DFT results

Task: estimate the r²SCAN result for Y24FeSi7 (Pm).
Answer: magnetic moment per atom 0.3 μB per atom

Q: What does r2SCAN+rVV10 give for Rh3PtIn4 (Im-3m)?
A: The formation energy per atom is -0.5 eV per atom.

Task: estimate the r²SCAN result for Hf3ZrC4 (Pm-3m).
Answer: bulk elastic modulus 242 GPa

Q: What does r²SCAN give for Hf6TeO14 (P-1)?
A: The average surface energy γ_avg of the Wulff particle is 0.89 J m-2, the area fraction of the dominant facet family in the Wulff shape is 50 %, the equilibrium morphology flatness is 2.29, the degree of elongation of the equilibrium particle shape is 1.11, the sphericity of the Wulff shape is 0.79 and the formation energy E_f of 5 nm NPs is -3.272 eV per atom.

Q: What does r²SCAN give for ScInO3 (R3c)?
A: The magnetic moment per atom is 0.0 μB per atom.

Task: estimate the r2SCAN+rVV10 result for MoGa31Sn7Sb16AsTe8 (Cm).
Answer: magnetic moment per atom 0.0 μB per atom

Q: What does r2SCAN+rVV10 give for CdSiTe3 (C2/m)?
A: The average volume per atom is 35 Å^3/atom.

Task: estimate the HSE result for Zn3WO6 (R-3).
Answer: computed energy gap 3.9 eV

Q: What does HSE06 with spin-orbit coupling where it matters, at 300 K give for SrSnN2 (I-42d)?
A: The HSE06 hole DOS mass is 1.33 mₑ.

Q: What does the study of doping limits (r2SCAN, against HSE06's band edges) give for antimony(V) oxide (Sb2O5) (C2/c)?
A: The p-type doping limit above the VBM is 1.28 eV and the n-type Fermi-level limit below E_C is -2.20 eV.

Task: estimate the the study of a defect (r2SCAN, against HSE06's band edges) result for interstitial H in Ca4SnSe2S3 (R-3m).
Answer: defect formation energy for a midgap Fermi level, minimized over the allowed atomic chemical potentials 1.71 eV

Q: What does r²SCAN give for La4CuAl3O12 (R-3c)?
A: The D_calc is 6.67 g/cm^3, the energy above the convex hull of competing phases is 29 meV atom⁻¹ and the E_coh per atom is 6.47 eV per atom.